Relaxed structures from a DFT study of interstitial O near the interface of amorphous Al2O3 on amorphous InGaZnO4

They can include metastable forms and reference structures, such as a clean host or a free molecule. Learned potentials proposed many of the starting structures, and made any amorphous part.

A periodic cell (Al52Ga20In20O159Zn20, charge +2), relaxed in r2SCAN:
271
Lattice="11 0 0 0 11 0 0 0 25.6374" pbc="T T T"
O 7.578 9.48 0.232
Ga 8.293 3.771 0.306
O 0.288 9.916 0.252
In 2.588 3.949 0.495
Zn 6.939 0.244 0.695
Zn 3.558 0.538 0.685
O 5.706 7.183 0.658
Ga 5.695 5.298 1.086
O 8.966 5.338 1.112
In 3.582 7.513 1.086
O 1.398 7.719 1.145
In 9.415 9.094 1.063
O 5.859 3.237 1.179
In 10.96 6.147 1.183
O 3.842 5.384 1.332
O 9.103 2.723 1.626
Zn 0.016 2.895 1.65
O 3.35 9.812 1.605
O 3.092 2.203 1.65
O 0.407 0.974 1.751
Zn 1.473 9.637 1.856
O 0.934 4.482 2.197
O 5.829 0.301 2.369
O 9.643 7.55 2.549
O 8.793 10.622 2.462
Ga 5.799 2.135 2.584
O 6.39 5.555 2.885
Zn 8.443 5.831 2.97
Ga 10.37 0.303 3.1
O 4.296 7.695 3.103
Ga 2.842 2.032 3.446
Zn 8.858 2.879 3.529
O 0.401 9.732 3.511
In 4.276 9.883 3.498
O 1.041 6.721 3.733
O 7.155 2.117 3.845
O 4.593 2.704 3.903
Zn 4.967 4.71 3.977
Ga 1.331 4.877 3.992
Ga 10.726 7.99 3.992
In 7.369 10.928 4.13
O 2.918 0.371 4.174
O 9.356 4.563 4.258
Zn 2.862 7.131 4.275
In 6.031 7.325 4.305
O 1.631 3.012 4.376
O 10.104 1.478 4.493
O 6.027 9.387 4.471
O 3.196 5.202 4.598
O 7.927 6.896 5.018
Zn 1.608 10.204 5.041
O 2.956 8.84 5.138
Ga 5.7 2.426 5.51
O 8.762 10.067 5.473
O 6.152 4.249 5.569
Zn 0.131 2.946 5.675
O 10.642 8.13 5.798
O 6.558 0.889 5.941
O 0.838 4.908 5.923
In 8.305 4.995 5.971
O 5.058 6.828 6.146
In 2.783 4.068 6.416
In 9.755 0.554 6.482
O 4.13 2.352 6.611
In 8.65 8.252 6.601
Zn 0.278 6.536 6.748
O 0.815 10.761 6.731
In 3.862 8.29 6.948
O 9.709 2.645 7.033
Zn 2.723 0.931 7.106
O 1.49 2.534 7.198
Zn 5.661 5.377 7.343
O 4.122 10.391 7.331
O 9.392 6.3 7.407
O 1.731 7.682 7.612
In 6.324 10.819 7.667
O 7.424 4.434 7.795
O 7.02 8.814 7.805
Ga 0.787 9.29 7.876
O 8.411 0.416 8.13
O 4.005 4.526 8.083
In 8.068 2.542 8.522
Ga 4.391 2.694 8.568
O 10.088 9.047 8.612
O 6.059 1.874 8.655
In 0.215 3.051 8.8
Zn 8.521 5.512 9.035
O 3.3 1.16 9.127
O 4.168 8.311 9.072
O 5.916 6.109 9.229
Ga 3.845 10.213 9.241
O 1.919 9.756 9.344
O 10.908 1.13 9.561
Zn 2.222 7.618 9.581
O 9.407 3.809 9.659
In 6.295 8.151 9.659
O 5.673 10.379 9.819
O 1.664 3.894 10.02
In 9.328 10.908 9.969
Zn 1.608 0.512 10.103
Ga 9.963 7.902 10.124
Ga 4.625 5.265 10.227
O 8.295 7.06 10.229
O 4.509 3.4 10.391
O 0.463 6.92 10.354
Zn 6.092 1.252 10.56
O 8.043 1.489 10.583
O 3.164 6.388 10.741
Ga 2.856 2.987 11.186
O 9.736 9.365 11.292
In 1.181 5.337 11.578
O 2.152 1.387 11.694
In 9.174 2.806 11.731
O 3.393 9.35 11.792
O 5.416 5.885 11.943
Ga 4.219 7.493 11.934
Zn 7.524 6.268 11.966
O 5.9 8.448 11.953
O 5.199 1.205 12.237
O 10.931 3.682 12.26
O 8.131 4.527 12.397
Zn 5.014 10.306 12.378
O 2.824 4.231 12.536
O 10.104 1.067 12.783
Ga 0.927 1.23 13.039
Ga 9.793 8.94 13.091
O 8.309 7.733 13.211
Ga 2.298 9.111 13.292
Zn 4.37 4.892 13.378
O 0.549 8.279 13.385
O 3.268 7.346 13.476
O 0.589 5.611 13.613
Ga 5.92 2.021 13.677
O 7.775 2.171 13.753
Ga 6.703 8.432 13.763
O 1.537 10.732 13.898
O 5.876 3.84 13.982
Al 0.079 3.995 14.066
Al 7.765 4.039 14.061
O 6.274 10.188 14.058
O 1.01 2.503 14.316
Al 0.662 6.988 14.616
O 9.478 9.938 14.587
In 9.284 1.067 14.811
O 9.455 3.777 14.822
O 7.484 5.559 15.033
O 3.132 9.227 15.08
O 5.752 7.59 15.206
O 4.135 5.69 15.3
Al 3.659 7.504 15.299
O 5.331 1.449 15.376
O 10.224 7.238 15.582
Al 1.962 10.428 15.633
O 1.988 6.776 15.713
Al 6.2 10.922 15.669
O 3.086 3.4 15.814
Al 5.832 5.687 15.798
O 0.682 4.261 16.043
Al 8.667 6.488 16.026
Al 9.843 8.97 16.036
Al 1.44 2.52 16.062
Al 2.467 5.053 16.057
O 7.823 0.329 16.278
O 2.265 0.989 16.301
Al 4.605 2.764 16.408
O 8.204 8.237 16.352
O 0.479 9.661 16.364
O 10.56 1.862 16.494
Al 9.83 3.575 16.646
O 5.743 4.107 16.756
O 5.535 9.722 16.765
Al 6.528 8.201 16.92
O 8.07 2.843 17.106
O 8.971 5.16 17.184
O 3.971 7.652 17.278
O 6.671 6.368 17.35
Al 7.296 4.36 17.577
O 2.744 10.156 17.7
Al 7.77 1.255 17.808
O 2.529 5.214 17.834
Al 4.208 9.297 17.842
O 4.3 1.952 17.933
Al 2.668 1.043 18.127
O 1.586 2.59 18.053
Al 1.006 9.575 18.072
Al 2.755 6.871 18.329
O 10.339 3.509 18.477
O 1.379 7.932 18.547
O 6.364 0.451 18.581
Al 10.982 1.829 18.626
Al 1.195 4.309 18.647
O 10.198 9.084 18.552
O 6.739 8.476 18.702
O 0.848 0.202 18.813
O 9.348 0.781 18.789
O 0.136 5.726 18.923
Al 7.211 6.768 19.14
Al 9.456 5.021 19.22
O 7.485 4.731 19.306
O 8.958 6.827 19.331
Al 10.711 7.418 19.257
Al 5.087 1.503 19.491
O 8.407 1.696 19.525
O 4.543 9.317 19.635
Al 9.484 10.177 19.716
Al 6.357 9.928 19.793
O 3.333 0.868 19.885
O 3.463 6.725 19.947
O 1.895 4.23 20.348
O 5.954 6.372 20.337
O 0.463 1.92 20.433
O 5.988 2.792 20.447
O 7.979 10.115 20.499
Al 0.974 0.202 20.72
Al 4.842 7.739 20.75
Al 6.16 4.611 20.782
O 2.052 9.752 20.838
O 5.587 0.339 20.869
O 9.769 4.699 20.953
O 0.109 7.476 20.995
Al 3.751 10.445 20.952
Al 2.96 5.463 21.064
O 10.447 10.368 21.108
Al 1.307 2.993 21.49
O 6.19 8.759 21.464
O 4.388 4.566 21.64
Al 6.636 1.649 21.808
Al 0.049 5.767 21.826
Al 1.668 8.184 21.786
O 3.606 8.249 22.009
O 1.816 6.287 22.138
Al 7.579 9.595 22.152
O 8.271 2.358 22.302
O 7.188 4.857 22.297
Al 8.864 4.183 22.405
O 1.004 0.481 22.531
O 2.704 2.453 22.502
O 0.448 3.982 22.645
O 3.873 10.927 22.753
Al 4.162 3.355 22.918
Al 10.611 10.251 22.902
O 6.995 0.093 22.999
O 9.063 9.077 22.996
O 5.622 2.372 23.124
O 9.785 5.946 23.093
Al 2.478 0.852 23.312
O 0.769 8.862 23.283
O 5.026 6.449 23.59
Al 4.151 7.924 23.64
Al 6.578 5.764 23.705
Al 5.358 10.844 23.742
Al 9.28 7.464 23.779
Al 8.724 1.733 23.906
O 10.014 0.535 24.208
O 9.33 3.556 24.233
O 7.579 7.168 24.198
Al 0.116 3.941 24.346
O 5.37 9.133 24.251
O 4.076 3.476 24.685
O 2.834 8.05 24.772
O 2.158 0.529 24.971
Al 5.724 2.643 25.025
Al 1.052 8.397 25.026
O 6.699 4.612 25.093
O 5.207 0.812 25.24
O 7.517 1.957 25.208
O 1.006 5.16 25.226
O 10.272 7.665 25.243
Al 6.561 8.226 25.209
O 0.607 2.581 25.355
Al 0.459 0.747 25.52

A periodic cell (Al52Ga20In20O159Zn20, charge +1, net moment 1 μB), relaxed in r2SCAN:
271
Lattice="11 0 0 0 11 0 0 0 25.6374" pbc="T T T"
O 7.612 9.519 0.27
O 0.328 9.935 0.283
Ga 8.332 3.791 0.386
In 2.609 3.953 0.525
Zn 6.966 0.284 0.699
Zn 3.588 0.537 0.704
O 5.743 7.186 0.687
Ga 5.719 5.297 1.147
In 3.613 7.516 1.098
In 9.453 9.114 1.104
O 5.866 3.214 1.209
O 9.025 5.351 1.154
In -0.001 6.157 1.185
O 1.433 7.73 1.151
O 3.867 5.392 1.355
O 3.12 2.199 1.649
O 9.104 2.662 1.642
O 3.402 9.795 1.593
Zn 0.008 2.9 1.669
O 0.447 0.988 1.785
Zn 1.528 9.642 1.873
O 0.972 4.47 2.18
O 5.852 0.287 2.351
Ga 5.845 2.106 2.611
O 9.694 7.554 2.561
O 8.865 10.592 2.553
O 6.433 5.532 2.921
Zn 8.505 5.827 3.01
O 4.366 7.692 3.106
Ga 10.443 0.305 3.161
Ga 2.886 2.012 3.444
O 0.469 9.72 3.521
In 4.368 9.874 3.481
Zn 8.894 2.833 3.554
O 1.113 6.704 3.701
O 7.189 2.072 3.88
O 4.632 2.68 3.917
Zn 5.018 4.685 4.025
Ga 1.371 4.858 3.976
Ga 10.802 7.97 3.985
O 2.978 0.339 4.138
In 7.486 10.919 4.234
O 9.393 4.521 4.273
Zn 2.931 7.11 4.278
In 6.099 7.319 4.322
O 1.664 2.986 4.359
O 6.123 9.38 4.455
O 10.128 1.444 4.564
O 3.233 5.176 4.59
O 7.991 6.873 5.033
Zn 1.692 10.169 5.031
O 3.043 8.817 5.141
Ga 5.718 2.374 5.539
Zn 0.122 2.902 5.646
O 6.185 4.195 5.6
O 8.836 10.092 5.637
O 10.714 8.089 5.78
O 0.849 4.869 5.883
O 6.603 0.863 5.996
In 8.345 4.962 5.984
O 5.103 6.779 6.133
In 2.785 4.019 6.378
O 4.115 2.298 6.581
In 9.854 0.511 6.732
Zn 0.329 6.494 6.738
In 8.742 8.227 6.662
O 0.924 10.714 6.727
In 3.935 8.252 6.957
Zn 2.731 0.874 7.093
O 9.697 2.637 7.061
O 1.486 2.509 7.171
O 4.179 10.346 7.346
Zn 5.676 5.329 7.351
O 9.453 6.232 7.397
O 1.815 7.607 7.586
In 6.386 10.783 7.726
O 7.445 4.429 7.813
O 7.021 8.757 7.793
Ga 0.852 9.21 7.833
O 3.995 4.486 8.046
O 8.425 0.383 8.328
O 10.139 8.89 8.445
In 8.048 2.535 8.534
Ga 4.355 2.665 8.538
O 6.028 1.871 8.61
In 0.225 3.049 8.77
Zn 8.563 5.5 9.031
O 3.295 1.124 9.093
O 4.199 8.263 9.086
O 5.903 6.06 9.226
Ga 3.855 10.159 9.244
O 10.926 1.026 9.274
O 1.934 9.701 9.331
Zn 2.219 7.548 9.567
O 9.448 3.82 9.671
In 6.316 8.111 9.652
O 5.661 10.373 9.859
Zn 1.598 0.506 10.006
O 1.635 3.891 10.028
Ga 9.967 7.899 10.025
Ga 4.623 5.231 10.241
O 8.294 7.049 10.193
In 9.362 0.156 10.322
O 0.444 6.883 10.338
O 4.478 3.366 10.379
Zn 5.999 1.31 10.519
O 7.914 1.694 10.602
O 3.15 6.336 10.738
Ga 2.829 2.996 11.198
O 9.717 9.32 11.208
O 2.117 1.377 11.624
In 1.123 5.3 11.604
In 9.124 2.962 11.717
O 3.396 9.311 11.756
O 5.402 5.842 11.939
Ga 4.211 7.454 11.909
O 5.901 8.392 11.923
Zn 7.502 6.322 11.952
O 5.164 1.188 12.213
O 10.052 0.937 12.28
O 10.981 3.536 12.329
Zn 5.032 10.274 12.295
O 8.15 4.629 12.469
O 2.779 4.202 12.582
Ga 0.799 1.212 12.869
Ga 9.78 8.917 13.008
O 8.284 7.759 13.191
Ga 2.265 9.079 13.227
O 0.522 8.246 13.343
Zn 4.359 4.876 13.403
O 3.258 7.305 13.444
Ga 5.974 1.991 13.603
O 0.353 5.601 13.553
O 7.839 2.179 13.675
Ga 6.663 8.405 13.764
O 1.45 10.715 13.764
O 5.867 3.788 13.991
O 6.259 10.177 13.999
Al 10.946 3.968 14.127
Al 7.703 4.095 14.091
O 0.438 2.181 14.388
O 9.481 10.01 14.458
Al 0.579 6.95 14.578
In 9.36 1.134 14.766
O 9.312 3.782 14.945
O 3.015 9.204 15.029
O 7.405 5.585 15.082
O 5.671 7.627 15.183
O 5.328 1.423 15.273
O 4.128 5.653 15.331
Al 3.623 7.484 15.263
O 10.14 7.261 15.524
Al 1.815 10.404 15.514
O 1.944 6.718 15.623
Al 6.18 10.909 15.604
O 2.98 3.308 15.684
O 0.697 4.237 15.842
Al 5.809 5.648 15.93
Al 9.751 8.99 15.902
Al 2.427 4.996 15.992
Al 1.252 2.485 16.058
Al 8.61 6.476 16.086
O 7.827 0.335 16.161
O 2.043 0.943 16.238
Al 4.493 2.669 16.273
O 8.139 8.279 16.305
O 0.358 9.667 16.325
O 10.382 1.927 16.633
O 5.473 9.761 16.735
Al 9.571 3.589 16.787
O 5.578 4.031 16.829
Al 6.465 8.246 16.898
O 3.891 7.67 17.241
O 9.058 5.251 17.255
O 7.937 2.8 17.429
O 6.545 6.478 17.371
O 4.186 1.704 17.705
O 2.655 10.139 17.656
Al 7.895 1.067 17.762
O 2.431 5.193 17.78
Al 4.132 9.318 17.795
O 1.497 2.593 18.003
Al 0.913 9.583 18.034
Al 2.503 0.989 18.053
Al 6.756 3.872 18.113
Al 2.686 6.857 18.283
O 10.297 3.56 18.542
O 1.332 7.941 18.508
O 6.455 0.432 18.573
Al 10.825 1.81 18.617
O 10.192 9.132 18.639
Al 1.143 4.284 18.693
O 6.741 8.555 18.69
O 0.829 0.22 18.801
O 9.275 0.814 18.81
O 0.165 5.761 19.073
Al 7.196 6.829 19.089
Al 4.99 1.335 19.246
Al 9.42 5.119 19.169
O 8.946 6.911 19.331
Al 10.69 7.485 19.295
O 5.704 3.007 19.43
O 7.427 4.912 19.355
O 4.523 9.406 19.607
Al 9.468 10.317 19.712
O 3.277 0.876 19.812
Al 6.384 9.974 19.789
O 3.472 6.736 19.885
O 1.949 4.19 20.345
O 0.452 1.943 20.42
O 5.991 6.55 20.414
O 7.973 10.203 20.551
Al 0.967 0.228 20.701
O 6.489 3.049 20.679
Al 4.797 7.84 20.718
O 5.56 0.554 20.818
O 9.699 4.777 20.942
O 2.062 9.78 20.866
Al 3.729 10.526 20.932
Al 6.236 4.884 20.97
Al 2.98 5.473 21.018
O 0.094 7.553 21.034
O 10.441 10.422 21.129
Al 1.305 2.986 21.496
O 6.11 8.917 21.461
O 4.447 4.606 21.624
Al 0.025 5.818 21.765
Al 1.666 8.206 21.803
Al 6.666 1.611 21.918
O 3.59 8.201 22.027
O 1.804 6.267 22.083
Al 7.574 9.621 22.164
O 8.322 2.351 22.353
O 7.272 4.956 22.432
O 1.03 0.541 22.522
O 2.727 2.512 22.529
Al 8.937 4.221 22.452
O 0.365 3.948 22.622
O 3.881 10.95 22.737
Al 4.188 3.422 22.944
Al 10.63 10.295 22.905
O 6.939 0.091 23.009
O 9.061 9.11 23.013
O 5.651 2.447 23.141
O 9.837 5.983 23.114
Al 2.498 0.895 23.319
O 0.786 8.904 23.303
O 5.062 6.42 23.632
Al 4.169 7.883 23.651
Al 6.632 5.804 23.844
Al 9.316 7.502 23.797
Al 5.33 10.806 23.766
Al 8.8 1.796 23.973
O 10.055 0.558 24.24
O 9.358 3.591 24.294
O 7.623 7.218 24.266
O 5.374 9.109 24.28
Al 0.153 3.959 24.352
O 4.105 3.512 24.71
O 2.85 8.035 24.772
O 2.19 0.541 24.975
Al 1.077 8.419 25.042
Al 5.739 2.647 25.052
O 5.207 0.82 25.225
O 7.529 1.958 25.215
O 6.747 4.636 25.191
O 1.054 5.175 25.215
O 10.305 7.697 25.26
Al 6.59 8.263 25.27
O 0.637 2.596 25.369
Al 0.5 0.761 25.554

A periodic cell (Al52Ga20In20O159Zn20), relaxed in r2SCAN:
271
Lattice="11 0 0 0 11 0 0 0 25.6374" pbc="T T T"
O 7.631 9.498 0.224
O 0.305 9.89 0.312
Ga 8.341 3.784 0.429
In 2.638 3.949 0.553
Zn 6.96 0.226 0.733
Zn 3.581 0.511 0.723
O 5.796 7.241 0.763
In 0.021 6.125 1.123
In 3.649 7.533 1.091
O 1.449 7.691 1.128
In 9.44 9.063 1.079
Ga 5.744 5.335 1.172
O 9.059 5.339 1.184
O 5.879 3.186 1.252
O 3.891 5.412 1.352
O 3.389 9.778 1.625
O 3.107 2.17 1.665
O 9.14 2.653 1.664
Zn 0.042 2.874 1.669
O 0.444 0.958 1.792
Zn 1.518 9.588 1.888
O 1.008 4.462 2.143
O 5.844 0.239 2.383
O 9.713 7.538 2.543
O 8.848 10.555 2.539
Ga 5.849 2.062 2.63
O 6.456 5.528 2.937
Zn 8.536 5.822 3.034
O 4.365 7.684 3.119
Ga 10.421 0.276 3.152
Ga 2.888 1.99 3.462
O 0.46 9.7 3.523
In 4.354 9.855 3.517
Zn 8.899 2.818 3.571
O 1.125 6.687 3.693
O 7.209 2.027 3.873
O 4.635 2.644 3.927
Zn 5.044 4.654 4.027
Ga 1.385 4.845 3.957
Ga 10.807 7.945 3.978
O 2.97 0.327 4.179
In 7.479 10.888 4.237
O 1.637 2.973 4.327
O 9.41 4.498 4.299
Zn 2.944 7.083 4.289
In 6.106 7.304 4.317
O 6.108 9.364 4.503
O 10.13 1.412 4.565
O 3.245 5.144 4.567
O 8.007 6.864 5.016
Zn 1.666 10.147 5.039
O 3.024 8.799 5.147
Ga 5.733 2.367 5.549
Zn 0.113 2.909 5.635
O 6.211 4.17 5.575
O 8.837 10.069 5.634
O 10.725 8.078 5.77
O 0.867 4.865 5.872
O 6.625 0.859 6.006
In 8.315 4.947 5.99
O 5.1 6.77 6.12
In 2.792 4.014 6.371
O 4.122 2.292 6.574
In 9.848 0.501 6.715
Zn 0.33 6.482 6.733
In 8.752 8.21 6.662
O 0.916 10.707 6.735
In 3.948 8.249 6.951
Zn 2.742 0.872 7.073
O 9.708 2.62 7.057
O 1.489 2.498 7.152
O 4.186 10.348 7.332
Zn 5.662 5.341 7.376
O 9.454 6.227 7.387
O 1.82 7.598 7.585
In 6.395 10.784 7.732
O 7.441 4.422 7.825
O 7.032 8.759 7.796
Ga 0.859 9.2 7.836
O 3.983 4.481 8.033
O 8.435 0.384 8.332
O 10.148 8.879 8.443
In 8.055 2.543 8.521
Ga 4.359 2.679 8.53
O 6.031 1.875 8.6
In 0.243 3.042 8.76
Zn 8.562 5.503 9.027
O 3.303 1.133 9.085
O 4.207 8.273 9.073
Ga 3.861 10.164 9.226
O 10.93 1.038 9.313
O 5.918 6.067 9.262
O 1.945 9.702 9.324
Zn 2.236 7.531 9.557
In 6.317 8.104 9.646
O 9.473 3.823 9.658
O 5.656 10.391 9.867
Zn 1.612 0.502 9.999
O 1.663 3.872 10.018
Ga 9.981 7.896 10.026
O 8.31 7.053 10.196
In 9.353 0.169 10.328
Ga 4.668 5.245 10.299
O 0.456 6.876 10.34
O 4.505 3.378 10.38
Zn 5.994 1.345 10.51
O 7.914 1.711 10.599
O 3.165 6.336 10.748
Ga 2.858 2.985 11.201
O 9.729 9.334 11.198
O 2.132 1.366 11.621
In 1.16 5.282 11.585
In 9.133 2.996 11.685
O 3.392 9.319 11.757
Zn 7.489 6.33 11.94
Ga 4.206 7.467 11.92
O 5.889 8.428 11.903
O 5.405 5.881 11.992
O 5.132 1.222 12.196
Zn 5.03 10.306 12.243
O 10.028 0.952 12.32
O 0.005 3.504 12.308
O 8.149 4.641 12.457
O 2.774 4.17 12.594
Ga 0.797 1.244 12.848
Ga 9.777 8.931 12.996
O 8.274 7.784 13.174
Ga 2.261 9.099 13.218
O 0.526 8.257 13.296
Zn 4.316 4.909 13.427
O 3.233 7.312 13.449
O 0.374 5.584 13.537
Ga 5.932 2.031 13.588
O 7.793 2.194 13.655
Ga 6.646 8.439 13.716
O 1.441 10.733 13.755
O 5.85 3.824 14
O 6.26 10.212 13.973
Al 10.972 3.947 14.089
Al 7.697 4.09 14.071
O 0.479 2.182 14.396
O 9.5 10.042 14.44
Al 0.587 6.961 14.523
In 9.347 1.172 14.709
O 9.328 3.744 14.891
O 2.992 9.21 15.035
O 7.433 5.574 15.086
O 5.664 7.65 15.13
O 5.283 1.436 15.252
Al 3.593 7.491 15.268
O 4.098 5.677 15.374
O 10.138 7.313 15.431
Al 1.801 10.423 15.494
O 1.908 6.723 15.62
Al 6.171 10.942 15.577
O 2.937 3.345 15.729
O 0.635 4.222 15.862
Al 5.809 5.646 15.89
Al 9.765 9.022 15.871
Al 2.355 5.021 16.049
Al 8.641 6.512 16.039
O 7.824 0.368 16.127
Al 1.26 2.473 16.077
O 2.083 0.936 16.259
Al 4.452 2.666 16.264
O 8.159 8.31 16.287
O 0.37 9.676 16.334
O 10.429 1.944 16.648
Al 9.716 3.666 16.714
O 5.459 9.786 16.702
O 5.545 4.022 16.782
Al 6.466 8.284 16.823
O 9.262 5.343 17.188
O 6.521 6.54 17.288
O 3.863 7.682 17.258
O 7.988 2.835 17.375
Al 7.921 1.103 17.727
O 4.208 1.718 17.72
O 2.666 10.116 17.72
Al 4.164 9.321 17.821
O 2.265 5.246 17.851
O 1.535 2.592 18.032
Al 6.7 3.778 18.045
Al 0.925 9.569 18.046
Al 2.528 0.981 18.083
Al 2.718 6.87 18.354
O 10.381 3.64 18.526
O 1.269 7.863 18.512
O 6.483 0.46 18.554
Al 10.847 1.829 18.587
O 6.727 8.578 18.64
O 10.194 9.18 18.643
O 0.838 0.225 18.802
O 9.287 0.868 18.797
Al 1.163 4.232 18.861
O 7.438 4.966 19.03
Al 7.198 6.865 18.975
Al 9.377 5.108 19.116
Al 5.022 1.359 19.266
O 8.961 6.92 19.255
Al 10.644 7.561 19.354
O 5.732 3.029 19.451
O 4.568 9.413 19.621
O 0.108 5.696 19.693
Al 9.487 10.381 19.709
O 3.314 0.887 19.83
Al 6.402 9.987 19.773
O 3.6 6.688 19.9
O 0.476 1.984 20.387
O 2.031 4.14 20.438
O 6.25 6.493 20.488
O 7.992 10.197 20.522
Al 0.984 0.267 20.695
O 6.564 3.12 20.661
O 5.611 0.581 20.823
O 8.967 4.593 20.812
Al 4.936 7.74 20.773
Al 7.116 4.915 20.865
O 2.091 9.826 20.866
Al 3.773 10.518 20.939
O 0.076 7.835 21.047
Al 3.024 5.475 21.106
O 10.434 10.523 21.132
Al 0.092 6.089 21.543
O 6.16 8.91 21.462
Al 1.292 2.959 21.56
Al 1.703 8.298 21.813
Al 6.694 1.663 21.938
O 4.303 4.696 21.915
O 1.789 6.38 22.02
O 3.652 8.217 22.012
Al 7.606 9.648 22.154
O 8.359 2.301 22.41
O 1.034 0.591 22.511
O 0.099 3.841 22.541
Al 9.083 4.154 22.517
O 7.35 4.847 22.63
O 2.651 2.54 22.684
O 3.895 10.97 22.74
O 9.865 6.044 22.842
Al 10.636 10.323 22.896
O 6.97 0.102 23.009
Al 4.17 3.423 23.027
O 9.091 9.123 22.992
O 5.618 2.381 23.179
O 0.837 8.985 23.317
Al 2.494 0.875 23.353
Al 9.346 7.486 23.714
Al 4.192 7.955 23.661
O 5.139 6.548 23.795
Al 5.359 10.865 23.767
Al 6.646 5.779 23.891
Al 8.795 1.761 24.027
O 10.07 0.538 24.268
Al 0.185 3.863 24.33
O 7.685 7.191 24.267
O 5.395 9.169 24.284
O 9.381 3.582 24.375
O 4.137 3.474 24.795
O 2.865 8.077 24.772
O 2.184 0.446 24.991
Al 1.091 8.424 25.033
Al 5.744 2.613 25.111
O 1.078 5.111 25.145
O 10.349 7.64 25.181
Al 6.594 8.235 25.223
O 5.215 0.8 25.275
O 7.531 1.938 25.26
O 6.761 4.66 25.284
O 0.678 2.534 25.363
Al 0.503 0.712 25.576
